r2SCAN ΔSCF on r2SCAN+rVV10 geometries gives a Cl atom (bonded to Al, and to Ir of the surface) of intact adsorbed AlMeCl2 on clean (111) surface of iridium (coverage 0.98 × 10¹⁴ cm⁻²) (remark: its lab check passed, but had no case like this) a binding energy of the Cl 2p3/2 photoemission line (zero at the Fermi level, calibrated using one measured line) of 198.51 eV.

optB88-vdW//rev-vdW-DF2 predicts that Ti(N(CH3)2)(NH3)Cp adsorbed on N/Ti-terminated TiN(100) (remark: the same calculation in rev-vdW-DF2 missed its lab check) has a reaction energy to form it from solid titanium and gaseous CH4, NH3 and H2 of 4.15 eV.

RPBE on rescaled r2SCAN geometries predicts that a freestanding 3.1 nm thick membrane with (100) surface orientation, made of CoSi2 (cobalt disilicide) [Fm-3m, no. 225] (23 atomic layers thick, Si-terminated top and bottom, current in the [011] direction at 300 K) (remark: not checked against measurements) has a G_ball/W of 31.1 G₀/nm, an area-normalized ballistic conductance of 0.768 ×10¹⁵ S/m², a ballistic conductance per unit area relative to bulk of 0.980 and a fraction of bulk conductivity at the same constant scattering time of 0.851.

r²SCAN predicts that a defect pair of hydrogen in an interstitial position and nitrogen in an interstitial position in m-hafnium oxide (charge +2, C1 symmetry, local vibrational mode: the 2nd highest of 4, a bend or wag of H across its bond to N) (remark: the structure may be metastable in r2SCAN) has a harmonic frequency of 1395 cm^-1 and a harmonic wavenumber after ¹⁶O → ¹⁸O isotopic substitution of one oxygen atom 1.43 Å from the defect's nitrogen of 1392 cm^-1.

ωB97M-V//ωB97X-D3(BJ) gives the gas-phase DEA reaction BH2I + e⁻ → BHI⁻ + H (remark: not checked against measurements) a reaction threshold energy from thermochemistry at 0 K of 3.24 eV.

scalar-relativistic r2SCAN gives an isolated neutral Sr–Cs atom pair (lowest-lying state found, unrestricted orbitals) a ⟨S²⟩ at 2.4 Å of 0.86, a ⟨S²⟩ at 2.6 Å of 0.88, a ⟨S²⟩ at 2.8 Å of 0.90, a ⟨S²⟩ at 3 Å of 0.91, a ⟨S²⟩ at 3.25 Å of 0.92 and a ⟨S²⟩ at 3.5 Å of 0.93.

LAK on r2SCAN geometries gives an O atom (bonded to 2 In and 1 Ga at 1.82 to 2.08 Å) in non-crystalline In–Ga–Zn oxide with [In]:[Ga]:[Zn] = 1:2:1 (melt-quench model no. 3, without defects) (remark: such values missed their lab check; a learned potential made the glass) an oxygen-17 quadrupolar coupling C_Q of 4.58 MHz.

r2SCAN+rVV10 predicts that one Mn atom on free-standing monolayer 1H-WSe2 with one Se vacancy in the upper face (where it lands from below) (remark: this method missed its lab check) has a height relative to the layer mid-plane (negative below) of -3.41 Å.

HSE predicts that interstitial As in diamond cubic Si [Fd-3m] (in its lowest form at each charge) has an algebraically smallest eigenvalue of Pij, the elastic dipole tensor, in the 0 charge state (positive if the crystal expands) of 3.7 eV, a middle principal value of the elastic dipole tensor Pij at q = 0 (positive = expands the crystal) of 7.6 eV and a largest eigenvalue of the defect force-dipole tensor at charge 0 (positive when the defect expands the lattice) of 24.1 eV.

DD-PBE0 on HSE06 geometries gives hydrogen in an interstitial position in HfSiO4 (hafnium silicate) [I4_1/amd, no. 141] (charge 0, spin 1/2, about C2 symmetry, nucleus: Hf with 8 O at 2.11 to 2.29 Å, 2.87 Å from the atom with the most spin, mean of 2 alike) (remark: this charge is never the stable one) an atomic spin population (Voronoi partitioning) of -0.002 electrons.

LAK on r2SCAN geometries predicts that an O atom (bonded to 2 Ga and 1 Zn; 3.43 Å from the defect) at an O vacancy holding one H (charge +1; as H on metal; the missing O was bonded to 2 Ga and 1 Zn; nearest metals Ga at 1.9 Å, Zn at 2.4 Å, Ga at 2.9 Å, Ga at 3.0 Å and In at 3.5 Å) in InGaZnO4 in the amorphous phase (remark: such values missed their lab check; a learned potential made the glass) has an oxygen-17 quadrupolar coupling C_Q of 5.73 MHz.

r²SCAN gives an isolated [111] nanowire with a diameter of 0.94 nm, made of Mo (molybdenum) [Im-3m, no. 229] (12-atom repeat unit) (remark: not checked against measurements; magnetic here, unlike the bulk, perhaps spuriously) an energy per atom relative to the bulk crystal at 0 K of 1.371 eV atom⁻¹ and a surface excess energy based on nominal area at 0 K of 3.28 J m⁻².

r2SCAN+rVV10 gives a free-standing (001) slab of monoclinic (P21/c) Hf0.5Zr0.5O2 with 6 cation layers (hafnium and zirconium occupying alternate planes, 1 HCl added to each face of the 27 Å² cell) (remark: not checked against measurements; sensitive to the arrangement of H) an avg. O bond length (O CN = 4, lower-E_vac side) of 2.20 Å, an average net charge from Bader partitioning for oxygen bonded to 4 cations at the surface with the lower vacuum energy level of -1.35 e, an avg. bond length of OH bound to 2 cations (lower-E_vac face) of 2.13 Å and an average Bader charge of OH bonded to 2 cations on the surface with the lower vacuum level of -0.67 e.

optB88-vdW//r2SCAN+rVV10 gives the reaction Zr(NMe2)4 → Zr(NMe2)3* + NMe2* (Zr(NMe2)4 = tetrakis(dimethylamido)zirconium) at a full inhibitor layer of butanethiol (bound by BuSH → C4H9* + S* + ½ H2; 2.7 per nm²) on bare tungsten(110) (A = 1.48 nm² per cell) (remark: not checked against measurements; the inhibitors move aside, over an unknown barrier) an energy change of reaction from isolated reactants to adsorbed products of -0.96 eV.

HSE predicts that manganese incorporated on the silicon sublattice in 4H-silicon carbide (4H polytype, charge -1, spin 2, on the quasi-cubic site of Si, about Cs symmetry, nucleus: Si with 4 C at 1.85 to 1.90 Å, 3.12 Å from the atom with the most spin, mean of 2 alike) (remark: the isotropic part lacks core polarization) has a smallest-magnitude principal value of the ²⁹Si hyperfine tensor of -8.73 MHz, a ²⁹Si hyperfine parameter A2 (principal values ordered by magnitude) of -9.09 MHz and a ²⁹Si A-tensor eigenvalue of greatest magnitude of -11.0 MHz.

r²SCAN predicts that slip by 1/2[1-10] on the (111) plane in BAs (boron arsenide) [F-43m, no. 216] (shuffle plane, p-type with a carrier density of 2×10²⁰ cm⁻³) has a slip vector magnitude of 3.383 Å.